Simulation summary

DFT-r2SCAN predicts that Pd5Pt3Si (Imm2) has a V/N of 14.7 A^3/atom.